Simulation summary

Compound; Symmetry; Method; Result
NaBC; P63/mmc; the study of doping limits (r2SCAN, against HSE06's band edges); "EC − EF at the n-type doping limit 0.87 eV; p-type Fermi-level pinning energy above the valence-band maximum -0.23 eV"
Y2Mo3Si4; Pnma; r2SCAN meta-GGA; "Wulff shape elongation 1.08; equilibrium crystal shape (ECS) flatness 1.012; area fraction of the dominant facet family in the Wulff shape 19 %; mean surface energy of the equilibrium morphology 1.87 J/m^2; formation energy E_f of 5 nm NPs -0.444 eV atom⁻¹; Wulff shape sphericity Ψ 0.95"